First-principles data

| formula | case | functional | remark | barrier for a nearby palladium atom to jump into the vacant site [eV] |
|---|---|---|---|---|
| Pd vacancy (V_Pd) in amorphous Pd₈₀Si₂₀ | averaged over sites | PBEsol on r²SCAN geometries | not checked against measurements; a learned potential made the glass; sites were chosen for an easy hop of the host's atom | 0.26 |